Computed values

near-interface In_Al in an a-Al2O3/a-In3GaZn2O8 stack, 0.3 Å into the amorphous Al2O3 from interface 1, at a site bonded to 4 O, Fermi level at the VBM of amorphous In3GaZn2O8, against tetragonal In and fcc Al; HISS (remark: one site in one model; a charge may be bound only by the small cell; a hybrid's energy for a metal is a doubtful reference; not checked against measurements); defect formation energy in charge state +1: 3.39 eV
a Ga vacancy near the interface of SiO2 on the polar faces of GaN, 5.9 Å into the GaN from interface 1, the Ga face, (0001), of GaN against SiO2, at a site bonded to 4 N, Fermi level at the VBM of GaN, against α-Ga; r2SCAN (remark: one site in one model; a broken-symmetry spin state; not checked against measurements); defect formation energy in charge state +1: 7.36 eV
CH2OH adsorbed on Ru(0001) precovered with 0.6 cymene per nm², 1.59 nm² cell, cymene: p-cymene; optB88-vdW//rev-vdW-DF2 (remark: the same calculation in rev-vdW-DF2 missed its lab check on clean surfaces); formation energy w.r.t. CH4(g) + H2O(g) + H2(g): 0.85 eV
O interstitial in amorphous In-Zn-O (In:Zn = 5:1), site adopting a peroxide structure at charge 0, where one O sits 2.26 and 2.33 Å from two In and the other sits 2.06 Å from Zn and 2.29 and 2.36 Å from two In, electron chemical potential at the CBM, energies relative to ½O2; HSE06 (relaxed in HSE06) (remark: a learned potential made the glass; not checked against measurements, and a related check on crystals missed; one site in one model; a lower form of another sort isn't counted); formation energy in charge state -1: 0.25 eV
interstitial Si near the interface of HfO2/SiO2 on Si(001), 0.4 Å into the amorphous SiO2 from interface 2, the first interface of SiO2 with HfO2, bonded to 3 O + 1 Si at charge +2, bonded to 3 O + 1 Si at charge 0, Fermi level at the VBM of Si, against Si; r2SCAN (remark: one site in one model; not converged with the cell's size; not checked against measurements); defect formation energy in charge state 0: 2.71 eV
CH3CH2CH adsorbate on Al/Cu-terminated η2-CuAl(001) slab (axes b < c < a); optB88-vdW//rev-vdW-DF2 (remark: the same calculation in rev-vdW-DF2 missed its lab check); E_form using CH4 gas and H2 gas as references: 1.76 eV
SiH3 adsorbed on the Si-terminated (011) surface of MnP-type RhSi (axes b < a < c) with 20.2 Rh per nm² adsorbed beforehand, surface cell area 1.58 nm²; RPBE//rev-vdW-DF2 (remark: the same calculation in rev-vdW-DF2 missed its lab check on clean surfaces); E_form using SiH4 gas and H2 gas as references: -2.02 eV
CH2C adsorbed on Rh(100); r2SCAN+rVV10//rev-vdW-DF2 (remark: the same calculation in rev-vdW-DF2 missed its lab check); E_form using CH4 gas and H2 gas as references: 1.49 eV
interstitial hydrogen near the interfaces of Si3N4 with the two polar faces of GaN, 4.7 Å into the amorphous Si3N4 from interface 2, the N face, (000-1), of GaN against Si3N4, bonded to 1 N at charge +1, bonded to 1 Si at charge -1, Fermi level at the VBM of GaN, against H2 molecules; r2SCAN (remark: one site in one model; not checked against measurements); defect formation energy in charge state +1: -2.43 eV; defect formation energy in charge state -1: 2.60 eV
SiH3SiHSiH3 on Si-terminated NbSi2(10-12) with a preadsorbed CH3O density of 7.8 × 10¹⁴ cm⁻², surface cell area 1.53 nm²; r2SCAN+rVV10//rev-vdW-DF2 (remark: the same calculation in rev-vdW-DF2 missed its lab check on clean surfaces; the surface itself rearranges; the layer rearranges into a higher form than its reference, and a lower one may exist); E_form using SiH4 gas and H2 gas as references: 0.67 eV
a Ga vacancy near the interface of Al2O3 on As-terminated In0.5Ga0.5As(001), 8.3 Å into the In0.5Ga0.5As from interface 1, the upper As-terminated (001) face of In0.5Ga0.5As against Al2O3, at a site bonded to 4 As, Fermi level at the VBM of In0.5Ga0.5As, against α-Ga; r2SCAN (remark: one site in one model; not checked against measurements); defect formation energy in charge state -3: 4.01 eV
an As vacancy near the interface of pseudomorphic In0.5Ga0.5P on GaAs(001), 7.7 Å into the GaAs from interface 1, at a site bonded to 4 Ga, Fermi level at the VBM of GaAs, against grey As; HSE06 (remark: one site in one model; not checked against measurements); defect formation energy in charge state +3: 3.15 eV; defect formation energy in charge state +2: 3.24 eV; defect formation energy in charge state +1: 3.01 eV; defect formation energy in charge state 0: 3.76 eV; defect formation energy in charge state -1: 4.38 eV